At the r²SCAN, harmonic level, PrPt8P2 (space group C2/m) shows a highest frequency in the r²SCAN phonon dispersion of 441 cm-1, a minimum r2SCAN phonon frequency at cell-doubling zone-boundary points (negative if imaginary) of 38 cm-1, an edge wavenumber ratio ν_high/ν_low for the first gap in the r2SCAN lattice vibration spectrum (1 in the absence of a gap) of 1.6, an RMS displacement of Pt along one axis at 0 K (r2SCAN) of 0.03111 angstrom, a ⟨F⟩_Pt (r²SCAN) of 159 N/m and an RMS displacement of Pt along one axis at 298 K (r2SCAN) of 0.076 angstrom.

According to r2SCAN, Ta3Se (space group #129) (wavelength: 633, thickness: 10) has a minimum plasma energy over polarizations of 1.80 eV, an Ep,mid/Ep,max of the three principal plasma energies of 1, a spectral reflectance at 633 nm of 53 %, a plasmonic quality factor −ε1/ε2 at 633 nm of 0.13, a L* value of 74 and an a* (CIE 1976 L*a*b*) of 2.